- Ti2RuO6 in P21/c: r2SCAN ΔE_f -2.6 eV atom⁻¹
- Ga2SiTe5 in C2/m: r2SCAN+rVV10 D_calc 5.14 g/cm3, E_hull (compound itself excluded from the hull) 32 meV/atom, cohesive energy 3.17 eV atom⁻¹
- LuTaOs4Sn2 in P4/mmm: r2SCAN volume per atom 17 Å³ per atom
- Pd3Ge in Cmcm: r2SCAN ΔE_f -0.4 eV atom⁻¹
- Mn7Se8 in P-4m2: r2SCAN (remark: the magnetic order is undecided) max. atomic moment 4.12 Bohr magnetons, magnetisation μ_0M 0.09 T, magnitude of the spin polarization at the Fermi level 94 %
- Ti4Cr2AlSn in I-42d: PBEsol+DMFT at 600 K with a fixed double counting, paramagnetic DMFT bandgap E_g in the PM phase 0.0 eV, mass renormalisation factor within DMFT 2.37, Sommerfeld constant per formula unit calculated within DMFT 67.0 mJ/(mol K²), DMFT instantaneous local magnetic moment 2.72 Bohr magnetons, DMFT persistent local moment 1.68 Bohr magnetons
- K2SnI6 in I4/m: r2SCAN+rVV10 volume per atom 40 Å³ per atom
- Mn2N3 in Cmc21: r2SCAN (remark: the magnetic order is undecided) net magnetic moment μ 0.0 μB per atom